| crystal | case | theory | remark | optical effective mass of the electrons [m_e] | unscreened plasma energy [eV] |
|---|---|---|---|---|---|
| R3m-phase InGaZnO$_{4}$ doped on the O site at I/(I + O) = 2.78 at.% (1.4×10²¹ I atoms/cm³) | Ga, Zn in separate layers, ordered array of neutral dopants, site adjacent to 1 Ga and 3 Zn atoms, undoped-host r2SCAN cell, SOC off | r2SCAN | the same calculation in HSE06 missed its lab check | 0.465 | 2.01 |
| Zn$_{2}$SnO$_{4}$ (P$_{4122}$) with 12.5% of the Zn sites occupied by Al (3.1×10²¹ cm⁻³) | charge-neutral periodic doping, site bonded to 6 oxygen atoms, cell fixed to the undoped r2SCAN lattice, no spin-orbit interaction | HSE06 on r2SCAN geometries | this method missed its lab check | 0.571 | 2.73 |
| Zn$_{2}$SnO$_{4}$ (P$_{4122}$) with 12.5% of the Zn sites occupied by W (3.1×10²¹ cm⁻³) | ordered neutral dopants, site CN = 6 (O neighbors), undoped-host lattice (r2SCAN), site sym. 2, w/o SOC | LAK on r2SCAN geometries | the same calculation in HSE06 missed its lab check | 0.627 | 2.61 |
| heavily Si-doped γ-InSe (R3m), [Si] = 3.4×10²⁰ cm⁻³ (2% of In sites) | layered bulk, q = 0 dopants in a periodic supercell, site adjacent to 3 Se and 1 In on the −z side of its layer, cell fixed at the host r2SCAN+rVV10 lattice, dopant site 3m, spin-orbit coupling not included | TASK on r2SCAN+rVV10 geometries | the same calculation in HSE06 missed its lab check; another form is close in energy, and other methods may prefer it; the sampled k-points may miss some valleys | 0.387 | 1.10 |
| cubic BN (F-43m) with O on 3.12% of the N sites (2.7×10²¹ cm⁻³) | periodic array of neutral dopants, at the undoped r2SCAN lattice, no spin-orbit coupling | HSE06 on r2SCAN geometries | this method missed its lab check; the mass is rough, as the band is strongly mixed | 0.434 | 2.91 |